DFT results

tungsten diselenide, primary W recoil, 2H stacking, PKA with 6 bonded Se, 150-atom cell, 0 K, lattice from r2SCAN+rVV10, launched along [-1 0.52 0.48 0.11] (36° from a bonded neighbour), path 0.9 Å from the W atom 3.2 Å in front by r²SCAN molecular dynamics => maximum kinetic energy of any atom other than the PKA at a recoil energy of 6.91 eV 1.6 eV, maximum kinetic energy of any atom other than the PKA at a recoil energy of 11.9 eV 2.8 eV, maximum kinetic energy of any atom other than the PKA at a recoil energy of 17.2 eV 4.1 eV, maximum kinetic energy of any atom other than the PKA at a recoil energy of 20.6 eV 4.9 eV, maximum kinetic energy of any atom other than the PKA at a recoil energy of 24.8 eV 6.8 eV, maximum kinetic energy of any atom other than the PKA at a recoil energy of 29.7 eV 9.2 eV
HfZrO4 in Pc, Y on Zr's site next to a vacancy of O, polar orthorhombic phase, Hf and Zr in alternate (001) planes, charge 0, spin 1/2, on the O site with 1 Hf and 2 Zr at a mean 2.11 Å, about C1 symmetry, nucleus: O with 2 Hf at 2.04 to 2.13 Å and 1 Zr at 2.17 Å, 2.13 Å from the atom with the most spin by r²SCAN on HSE06 geometries => e²qQ/h for ¹⁷O 2.15 MHz, spin density integrated over the atom's Voronoi cell 0.034 electrons
Y2Si2O7 (amorphous), reaction Si-O + NH3 → Si-NH2 + H-O of one molecule with one Si-O bond, one 1.65 Å bond screened for low product energy, nearest neighbours 4 O for the attacked Si and 1 Si plus 2 Y for the leaving O, whose remaining bonds lie 92° and 122° from this one by r²SCAN on r²SCAN+rVV10 geometries (remark: barely checked against measurements; a learned potential made the glass; other bonds change too; probably about 0.2 eV too low, to judge by coupled cluster on molecules; the search is unsure in glasses with a metal) => saddle-point energy (isolated molecule + pristine glass taken as zero) 2.37 eV
amorphous Ga-Zn oxide (Ga:Zn = 1:1), O atom (bonded to 3 Ga; 3.66 Å from the defect) at an O vacancy (charge 0; the missing O was bonded to 3 Ga; nearest metals Ga at 1.5 Å, Ga at 1.9 Å, Ga at 2.1 Å, Zn at 3.2 Å and Zn at 3.6 Å) by HSE06 on r²SCAN geometries (remark: such values missed their lab check; a learned potential made the glass; includes a lasting rearrangement of the glass) => ¹⁷O quadrupolar coupling constant C_Q 5.87 MHz
reaction Ru(cymene)(tmm)* + O* → Ru(CH2C(CH)CH2)(cymene)* + OH* on Ru(0001) precovered with 7.5 O per nm², 1.59 nm² cell, cymene: p-cymene, tmm: trimethylenemethane by rev-vdW-DF2 (remark: this method missed its lab check on clean surfaces' barriers; the clean surface's cell may differ in width) => transition-state energy relative to that on the clean surface, both referenced to the gas phase 0.56 eV
o-hafnia in Pca21, no. 29, nearest-neighbor Si(Hf)–Ta(Hf) pair, charge -2, spin 1/2, about C1 symmetry, nucleus: Hf with 7 O at 2.01 to 2.38 Å, 3.36 Å from the atom with the most spin by DD-PBE0 on HSE06 geometries (remark: the electron may be partly the host's own) => spin density integrated over the atom's Voronoi cell 0.005 electrons
wet-chemical scission of the organosilicate low-k model compound Si(CH3)2(OH)–OSi(OH)3 at its Si–O bond by HF combined with HCl in aqueous medium, associative reaction path, 1 M etchant as a preformed complex, 3 added explicit waters by ωB97M-V/C-PCM//B3LYP-D4 (remark: this method missed its lab check; the change with temperature is unreliable) => log10 k (Eyring, per bond, k in s⁻¹, 80 °C, 1 M preassociated etchant) 3.1
clean Si(100)-p(2×2) asymmetric-dimer surface after addition of 13.5 F/nm², one impact of a neutral 15 eV Ar atom, incident along the normal, aimed at a point 0.1 Å from the highest atom, which is F, on a line that passes 0.10 Å from F 1.0 Å above the top and 1.01 Å from Si 0.2 Å below the top, slab at 0 K by r²SCAN molecular dynamics (remark: not checked against measurements; one trajectory, not a mean) => θ_out of reflected Ar w.r.t. the surface normal 5 deg, total scattering angle of reflected Ar with respect to the incident beam direction 175 deg
bare Pt(111), N atom (bonded to 2 C and Hf, and to Pt of the surface; one of 2 alike) of intact adsorbed Hf(NMe2)4, coverage 0.94 per nm² by PBEsol ΔSCF on r²SCAN+rVV10 geometries (remark: its lab check passed, but had no case like this) => BE(N 1s) relative to the Fermi edge with single-line experimental calibration 398.15 eV
Y+Mo co-substituted Hf0.5Zr0.5O2 with the tetragonal P42/nmc structure (cation-site fractions: 12.5% Y, 6.25% Mo), 0 GPa, Hf13Zr13Y4Mo2O64 quasirandom supercell, single configuration by r²SCAN+rVV10 (remark: not checked against measurements; the tetragonal cell is distorted, and is tetragonal only on average) => bulk modulus (Voigt–Reuss–Hill average) 194 GPa, polycrystalline shear modulus in the Hill approximation 63 GPa
the transition state of the gas-phase protolysis Ti(NH2)3F + NH3 → Ti(NH2)4 + HF, singlet path by ωB97X-D3(BJ) => H-F distance (forming bond) 1.05 Å, MBO of the forming H–F bond 0.64
C in Fd-3m, Sc on C's site, charge 0, spin 1/2, about Cs symmetry by PBEsol on HSE06 geometries => total spin-up minus spin-down population of the C atoms 0.85 electrons, total spin-up minus spin-down population of the Sc atoms 0.15 electrons
Ga+V co-substituted ZrO2 with the tetragonal P42/nmc structure (cation-site fractions: 9.38% Ga, 9.38% V), 0 GPa, Zr26Ga3V3O64 quasirandom supercell, single configuration by DFT (LDA) (remark: not checked against measurements; the tetragonal cell is distorted, and is tetragonal only on average) => calculated E_gap (counting any defect levels) 2.36 eV
clean (010) surface of β-Ga2O3, F atom (in C4F5; bonded to C; F-C 1.39 Å; one of 4 alike) of reacted hexafluorobutadiene (split into F (on Ga) and C4F5 (on Ga and O)), 0.73 nm⁻² coverage by r²SCAN ΔSCF on r²SCAN+rVV10 geometries (remark: not checked against measurements; the surface is metastable, as it has a lower form; other products may be lower) => core-level F 1s binding-energy shift (relative to F bonded to C in gaseous C4F6, a weighted mean over 6 such atoms) -2.42 eV, initial-state part of the F 1s shift (relative to F bonded to C in gaseous C4F6, a weighted mean over 6 such atoms) -1.03 eV, final-state (screening) part of the F 1s shift (relative to F bonded to C in gaseous C4F6, a weighted mean over 6 such atoms) -1.39 eV
clean Si(001)-(2×1) under +3.0% biaxial strain, reaction S (adatom) + Si (top layer) → S (top layer) + Si (adatom) (an adatom's exchange into the top layer), surface supercell of 2.51 nm² by r²SCAN+rVV10 (remark: a bare dimer is flat rather than buckled in some state; on this stretched face a flat dimer may be lower) => ΔE_ZPE of the reaction -0.04 eV
AlN(0001), with three F for every four top Al atoms, surface Al atom (bonded to F and 3 N; 1.7 Å below the adsorbate-free surface's top heavy atom; one of 3 alike) beside intact adsorbed SiMe3Cl, coverage 1.00 per nm² by PBEsol ΔSCF on r²SCAN+rVV10 geometries (remark: its lab check passed, but had no case like this; the slab has an unscreened polarization field; the slab's own field lowers the top's lines by roughly 0.55 eV against the substrate's; at best metastable, as a reacted form is lower; a bond of the surface opens) => EB(Al 2p3/2) − EB(substrate Al 2p3/2) -0.32 eV